Calculated properties

Calculations on PtS2 (space group P63mc) with rVV10 yield a softest optical mode frequency at q = 0 (negative if unstable) of 27.42 cm-1. Calculations on gamma′-GaSe (at 3 GPa) with HSE06+D3 yield a calculated energy band gap of 1.63 eV. In the lab, GaSe (phase not stated) at ambient pressure shows a band gap of 2.05 eV (298 K). Calculations on Mg4HfGeO8 (space group F-43m) with WC yield a calculated minimum direct band gap of 2.966 eV. Calculations on RbBa2O6At (space group R-3) with optB86b-vdW (remark: doubtful: it includes the strain energy of another functional's geometry) yield a ΔHf of -1.87 eV atom⁻¹. With r2SCAN+rVV10, we obtain for Al5N2P2As (space group R3m) a D(E) averaged from about 0.2 eV below to about 0.2 eV above EF of 0.032 states/eV per atom. With rigid-ion Morse (force field), we obtain for MgNiO2 (space group Pmmm) (-4.5% strain applied along the [001] axis) a largest normal-mode wavenumber at the simulation cell's Brillouin-zone center of 742.4 cm-1, an E(ε) − E(0) of 19.32 meV per atom and a σ (uniaxial, tension positive) of -15.99 GPa. With r2SCAN, we obtain for Zr4SnC2Se (space group P-6m2) a volume of 17.3 A^3/atom. Calculations on TiTa2Nb2 (space group C2/m) with r2SCAN yield a calculated energy band gap of 0.00 eV. Calculations on Mg4STe3 (space group R3m) with LDA yield a calculated minimum direct band gap of 1.640 eV. Calculations on NbTi3CN3 (space group P3m1) with PBEsol (remark: doubtful: two programs disagree under PBEsol) yield a D(E) averaged from about 0.2 eV below to about 0.2 eV above EF of 0.759 states/eV per atom. Calculations on ordered Mg0.25Cd0.75O (space group P-43m) with PBEsol (remark: without LO-TO splitting) yield a highest optical phonon frequency at Γ of 496 cm-1. With PBEsol, we obtain for Ca2Ti3O8 (space group C2/m) (at 15 GPa) a softest optical mode frequency at q = 0 (negative if unstable) of 119.9 cm-1, a ⟨ε∞⟩ of 4.968 and a n_avg (long-wavelength limit, mean over directions) of 2.229.